Formula, Case, Theory, Remark, IR band intensity per simulation cell (electric field along the surface normal) [km/mol]
α-cristobalite SiO2(101) with 4.9 single silanols per nm², "band of the Si-O stretch of O bonded to Hf and Si (mixed with the Hf-O stretch of O bonded to Hf and Si; one mode per cell) at the reacting site before the step Hf-O-H* + ZnEt2 → Hf-O-ZnEt* + C2H6 (earlier: HfCl4 binds at O-H and loses Cl as HCl, then H2O replaces the grafted group's Cl with OH, releasing HCl (three times)), 1.6 nm² cell", PBEsol, not checked against measurements, 190